crystal	case	theory	remark	ΔE(free molecule + empty glass → pre-reaction complex) [eV]
Al3O3N (amorphous)	reaction Al-O + HCl → Al-Cl + H-O of one molecule with one Al-O bond, at one 1.76 Å bond picked as typical, with the attacked Al bonded to 2 O and 2 N, and the leaving O to 3 Al at angles of 93° and 137° to the bond	PBE0-D3(BJ) on r2SCAN+rVV10 geometries	not checked against measurements; a learned potential made the glass; the search is unsure in glasses with a metal	3.29
amorphous GeS2	reaction S-S + H2O → S-OH + H-S of one molecule with one S-S bond, at one 2.05 Å bond picked for a low product, with the attacked S bonded to 2 S, and the leaving S to 1 S and 1 Ge at an angle of 98° to the bond	r2SCAN on r2SCAN+rVV10 geometries	not checked against measurements; a learned potential made the glass	-0.26
BSG dielectric containing four boron atoms per 15 silicon atoms (represented by Si30B8O72)	reaction Si-O + H2 → Si-H + H-O of one molecule with one Si-O bond, at one 1.63 Å bond picked as typical, with the attacked Si bonded to 4 O, and the leaving O to 2 Si at an angle of 126° to the bond	r2SCAN+rVV10	not checked against measurements; the glass is a bond-switching model	-0.06
La2Si2O7 (amorphous)	reaction La-O + NH3 → La-NH2 + H-O of one molecule with one La-O bond, at one 2.16 Å bond picked for a low transition state and for a low product, with the attacked La bonded to 6 O, and the leaving O to 3 La at angles of 127° and 138° to the bond	r2SCAN on r2SCAN+rVV10 geometries	not checked against measurements; a learned potential made the glass; the search is unsure in glasses with a metal	-0.85
organosilicate glass (SiCOH) with CH3/Si = 1 (Si22C22O33H66 model)	reaction Si-CH3 + H2S → Si-SH + CH4 of one molecule with one Si-CH3 bond, at one 1.85 Å bond picked for a low product, with the attacked Si bonded to 2 O and 2 C, and the leaving C to 3 H and 1 Si at angles of 111°, 111° and 112° to the bond	r2SCAN+rVV10	not checked against measurements; the glass is a bond-switching model	-0.25
amorphous Ga2O3	reaction Ga-O + HF → Ga-F + H-O of one molecule with one Ga-O bond, at one 1.84 Å bond picked for a low transition state, with the attacked Ga bonded to 4 O, and the leaving O to 3 Ga at angles of 94° and 118° to the bond	r2SCAN on r2SCAN+rVV10 geometries	not checked against measurements; a learned potential made the glass; the search is unsure in glasses with a metal	-0.31
SnO2 (amorphous)	reaction Sn-O + H2 → Sn-H + H-O of one molecule with one Sn-O bond, at one 1.93 Å bond picked for a low transition state and for a low product, with the attacked Sn bonded to 5 O, and the leaving O to 2 Sn at an angle of 128° to the bond	r2SCAN+rVV10	not checked against measurements; a learned potential made the glass; the search is unsure in glasses with a metal	0.36
porous OSG (SiCOH) with CH3/Si = 2/3 (Si27C18O45H54 cell)	reaction Si-O + CH3OH → Si-OCH3 + H-O of one molecule with one Si-O bond, at one 1.62 Å bond picked as typical, with the attacked Si bonded to 3 O and 1 C, and the leaving O to 2 Si at an angle of 150° to the bond	r2SCAN on r2SCAN+rVV10 geometries	not checked against measurements; the glass is a bond-switching model	-0.19
a-SiC:H with 42 at.% H (modeled as Si40C44H60)	reaction Si-CH3 + HBr → Si-Br + CH4 of one molecule with one Si-CH3 bond, at one 1.86 Å bond picked as typical, with the attacked Si bonded to 4 C, and the leaving C to 3 H and 1 Si at angles of 107°, 113° and 114° to the bond	r2SCAN+rVV10	not checked against measurements; the glass is a bond-switching model	0.09
hydrogenated amorphous silicon (a-Si:H) containing 10% hydrogen (H12Si108 supercell)	reaction Si-H + HBr → Si-Br + H2 of one molecule with one Si-H bond, at one 1.49 Å bond picked for a low transition state, with the attacked Si bonded to H at 1.49, Si at 2.37, Si at 2.42 and Si at 2.48 Å, and the leaving H to 1 Si	rev-vdW-DF2 on r2SCAN+rVV10 geometries	not checked against measurements; a learned potential made the glass; some cells of the glass have a lower form	-0.16
La2O3 (amorphous)	reaction La-O + H2O → La-OH + H-O of one molecule with one La-O bond, at one 2.45 Å bond picked for a low transition state, with the attacked La bonded to 6 O, and the leaving O to 4 La at angles of 91°, 102° and 152° to the bond	rev-vdW-DF2 on r2SCAN+rVV10 geometries	not checked against measurements; a learned potential made the glass; other bonds change too; the search is unsure in glasses with a metal	-1.34
Al2SiO5 (amorphous)	reaction Al-O + NH3 → Al-NH2 + H-O of one molecule with one Al-O bond, at one 1.72 Å bond picked for a low transition state and for a low product, with the attacked Al bonded to 4 O, and the leaving O to 2 Al at an angle of 169° to the bond	r2SCAN+rVV10	not checked against measurements; a learned potential made the glass; other bonds change too; the search is unsure in glasses with a metal	-1.80
Nb2O5 (amorphous)	reaction Nb-O + CH3OH → Nb-OCH3 + H-O of one molecule with one Nb-O bond, at one 1.8 Å bond picked for a low product, with the attacked Nb bonded to 5 O, and the leaving O to 2 Nb at an angle of 142° to the bond	r2SCAN on r2SCAN+rVV10 geometries	not checked against measurements; a learned potential made the glass; other bonds change too; the search is unsure in glasses with a metal	-0.04
amorphous SiCN:H with a hydrogen content of 21 at.% (simulation cell Si46N32C26H28)	reaction Si-C + H2 → Si-H + H-C of one molecule with one Si-C bond, at one 1.96 Å bond picked as typical, with the attacked Si bonded to 3 N and 1 C, and the leaving C to 4 Si at angles of 111°, 122° and 127° to the bond	r2SCAN on r2SCAN+rVV10 geometries	not checked against measurements; the glass is a bond-switching model; this glass's gap and easiest reactions may be those of defects	0.21
ZrO2 (amorphous)	reaction Zr-O + H2S → Zr-SH + H-O of one molecule with one Zr-O bond, at one 1.96 Å bond picked for a low product, with the attacked Zr bonded to 6 O, and the leaving O to 2 Zr at an angle of 146° to the bond	rev-vdW-DF2 on r2SCAN+rVV10 geometries	not checked against measurements; a learned potential made the glass; other bonds change too; the search is unsure in glasses with a metal	0.89